Calculations on one N atom on free-standing 1H-MoS2 monolayer containing one O_S substitution in the upper S sublayer with r2SCAN+rVV10 (remark: the atom probably desorbs more easily than it passes) yield a zero-point correction to the barrier to pass through the sheet from where it lands (from above) of 0.02 eV.

Calculations on free-standing graphene with a Stone-Wales defect and one C atom with r2SCAN+rVV10 (remark: bonds of the sheet break open; a trap on the path costs more to leave; only between two bound sites, not for getting free; leaving the opening costs more; changing places with one of the sheet's atoms may be far easier) yield a ZPE correction to the penetration barrier, from the adsorbed state of -0.02 eV.